Calculated properties

According to G0W0 with spin-orbit coupling, Pb2Hg4CdF10 (lead mercury cadmium fluoride) [I4/mmm] has a calculated band gap Eg of 3.95 eV. At the hybrid DFT (HSE06) level, Y3FeO6 (yttrium iron oxide) [Cmc2_1] shows a calculated band gap Eg of 4.35 eV. At the DFT (r2SCAN) level, NaBiCu2O4 [P4/nmm] shows a calculated band gap Eg of 0.59 eV. At the hybrid DFT (HSE06) level, BaMg5Sb4 [P-3m1] shows a calculated band gap Eg of 0.82 eV.